Simulation summary

Si (Fd-3m), Ga on Si's site at the Lomer edge dislocation, Burgers vector 1/2⟨110⟩, line along ⟨110⟩, glide plane (001), core structure: 5/7 ring, one defect per 15.4 Å of line by r²SCAN (remark: this method missed its lab check; the crystal between the cell's cores is strongly sheared) → dislocation binding energy of the defect with charge -1, positive if attractive 0.76 eV
gaseous WClBr3⁺, doublet, cation of: tribromochlorotungsten by ωB97X-D3(BJ) → W-Cl internuclear distance 2.179 Å, distance between the central W atom and a coordinating Br atom 2.314 Å, smallest ∠(Br–W–Br) 107 °, max. bond angle Br-W-Br 112 °, θ_min(Br–W–Cl) 107 °, widest angle at tungsten between W–Br and W–Cl bonds 116 °
amorphous WO3, OH coverage 4.1 nm⁻² (native WOx model), reaction O-H* + Hf(MeCp)2Me(OMe) → O-Hf(MeCp)2Me* + MeOH (Hf(MeCp)2Me(OMe) = methoxo(methyl)bis(methylcyclopentadienyl)hafnium), 1.46 nm² cell by HSE06-D3(BJ)//r²SCAN+rVV10 (remark: not checked against measurements; one patch of a glass that a learned potential made) → reaction energy to the adsorbed products, relative to the separated reactants -1.62 eV, ΔE, separated reactants → separated products -1.15 eV, desorption energy E_des of the gas-phase product 0.47 eV
Ni adatom at a close-packed Mo(110) step by r²SCAN+rVV10 (remark: this method missed its lab check on barriers; the slab's magnetism may be an artefact) → activation energy for adatom hopping on the upper terrace 0.451 eV, edge-diffusion activation barrier at the lower step edge (hop mechanism) 0.532 eV, downhill hopping barrier across the step, from the upper edge 0.849 eV, Ehrlich–Schwoebel barrier for hopping (step-descent saddle energy minus terrace saddle energy) 0.596 eV, downhill exchange barrier at the step, from the upper edge 0.967 eV, ESB for descent by exchange (descent transition state relative to terrace transition state) 0.713 eV
monoclinic Ga2O3 (β phase, C2/m) with a substitutional Si density of 9.5×10²⁰/cm³ (2.5% of the Ga lattice sites), periodic array of neutral dopants, site beside 4 O, at the undoped r2SCAN lattice, no spin-orbit coupling by r²SCAN (remark: not checked against measurements) → free-electron-to-donor ratio n/ND 1
4H-SiC (P63mc), interstitial N next to interstitial O, 4H polytype, charge +2, spin 1/2, about Cs symmetry, nucleus: C with 4 Si at 1.77 to 1.91 Å, 2.78 Å from the atom with the most spin, mean of 2 alike by r²SCAN on HSE06 geometries → Voronoi atomic spin population ρ 0.027 electrons
C2H6/Ru(10-11) adsorption system by r²SCAN+rVV10//rev-vdW-DF2 (remark: the same calculation in rev-vdW-DF2 missed its lab check on binding energies) → harmonic Gibbs free energy of adsorption at 10 Pa and 200 °C 0.51 eV, harmonic Gibbs free energy of adsorption at 10 Pa and 300 °C 0.72 eV, harmonic Gibbs free energy of adsorption at 10 Pa and 400 °C 0.92 eV
amorphous SiO2 with 4.1 OH per nm², reaction O-[C3H9Si]* + Ru(EtCp)2 → O-Ru(EtCp)* + [C3H9Si]EtCp (Ru(EtCp)2 = bis(ethylcyclopentadienyl)ruthenium) at a full inhibitor layer of (dimethylamino)trimethylsilane (bound by SiMe3(NMe2) + H* → SiC3H9* + C2H7N; 2.8 per nm²), 1.45 nm² cell, gas at 10 Pa by transition-state theory on HSE06-D3(BJ)//r²SCAN+rVV10 (remark: not checked against measurements; from a constrained structure, not a true saddle; one patch of a glass that a learned potential made; the final products' energy is unknown; the slab has a lower form; with estimated vibrations) → log10 of the net rate per site in s⁻¹ at 150 °C, ignoring competing reactions -57.4, log10 of the net rate per site in s⁻¹ at 250 °C, ignoring competing reactions -47.1, log10 of the net rate per site in s⁻¹ at 350 °C, ignoring competing reactions -40.0
Wulff shape of anatase (I41/amd) TiO2, with water at a chemical potential of -1.5 eV from a free molecule's energy at 0 K, built from the faces (001), (100), (101), (110), (112) by r²SCAN+rVV10 (remark: not checked against measurements) → area share of the (101) faces 93 %, area share of the (001) faces 7 %, area share of the (112) faces 0.0 %, area share of the (100) faces 0.0 %, area share of the (110) faces 0.0 %
the reaction CH3CN* → CH3C* + N* on Al/Ni-terminated NiAl(110) by RPBE//rev-vdW-DF2 (remark: not checked against measurements) → ΔrE for separately adsorbed species 0.32 eV
amorphous In-Zn oxide (In:Zn = 1:5), Zn atom (bonded to 5 O; 3.44 Å from the defect) at interstitial H (charge -1; as H on metal; nearest metals Zn at 1.7 Å, Zn at 1.9 Å, In at 2.5 Å, Zn at 2.6 Å and Zn at 2.7 Å) by HSE06 on r²SCAN geometries (remark: such values missed their lab check; a learned potential made the glass; usually not the lowest form at this charge) → nuclear quadrupole coupling constant C_Q of ⁶⁷Zn 20.4 MHz
nonpolar layered hexagonal AlN in which the layers are held flat and scandium substitutes for 50% of the cations by filling neighboring basal layers in sequence, stress-free, Al24Sc24N48 cell by r²SCAN (remark: not checked against measurements) → ΔE relative to wurtzite -20.6 meV per formula unit
half-Heusler MgNiBi (F-43m), r2SCAN structure by LAK + Boltzmann transport with a constant mean free path (remark: the same calculation in r2SCAN missed its lab check) → weak-field ordinary Hall coefficient at 295 K 2.17 ×10⁻¹⁰ m³/C
the gas-phase ion-pair formation e⁻ + MoO2(OMe) → MoO(OMe)⁺ + O⁻ + e⁻ by CCSD(T)//ωB97X-D3(BJ) (remark: not checked against measurements; some of this molecule's thresholds have a large triples correction) → Eth (thermochemical, 0 K) 12.73 eV
(11-22) twin interface in WC-type TaN by LAK + Landauer transport (remark: the same calculation in r2SCAN missed its lab check on pure metals' clean boundaries; sensitive to the cell, as the crystal has few channels) → specific resistance (resistance × area) 66.2 fΩ m², mean electron reflection probability 61.5 %, area-normalized Landauer conductance 0.009293 ×10¹⁵ S/m²
the transition state of the gas-phase reaction Ru(chd)(CO)2 + SiF(OH)(OSiH3)2 → RuH(OSiF(OSiH3)2)(chd)(CO)2, singlet path; second reactant: a molecular model of a silanol beside a fluoride; surface modeled: silica; chd: 1,3-cyclohexadiene by ωB97X-D3(BJ) → bond-breaking H···O distance 1.47 Å, H-O Mayer bond order (breaking bond) 0.20, incipient Ru–H bond distance 1.61 Å, MBO of the forming Ru–H bond 0.61, incipient Ru–O bond distance 2.19 Å, MBO of the forming Ru–O bond 0.40